bare Mo(110) versus amorphous SiO2 with 4.1 OH per nm², initial uptake of bis(diethylamino)silane after the inhibitor aniline (100 Pa; a full layer wherever it stays), precursor at 10 Pa
functional: transition-state theory on r²SCAN+rVV10 (no better than guessing on published processes)
remark: this method missed its lab check on sticking probabilities; first steps on ideal surfaces, not a film's selectivity; one patch of a glass that a learned potential made; the reference surface relaxed to a lower form; the slab has a lower form; this approach missed its lab check on selectivity; uptake on Mo(110) may be too high
base-10 logarithm of the uptake rate on Mo(110) relative to SiO2 at 150 °C: -18.6
base-10 logarithm of the uptake rate on Mo(110) relative to SiO2 at 250 °C: -15.2
base-10 logarithm of the uptake rate on Mo(110) relative to SiO2 at 350 °C: -12.6